First-principles data

Task: estimate the r2SCAN molecular dynamics result for the recoil ejection of H from the surface of Ge(100)-(2×1), with one OH and one H on each dimer, and every OH on the same side of the row (kick along the outward normal to the H atom, which has 1 H-O bond to the surface and is outermost, 1.28 nm² cell at 0 K, one trajectory after a recoil of 5.664 eV).
Answer: surface-normal KE of H (t = 1.72 fs) 3.99 eV, surface-normal KE of H (t = 3.96 fs) 1.49 eV, surface-normal KE of H (t = 8.47 fs) 0.38 eV, surface-normal KE of H (t = 14.99 fs) 0.22 eV and surface-normal KE of H (t = 22.67 fs) 0.20 eV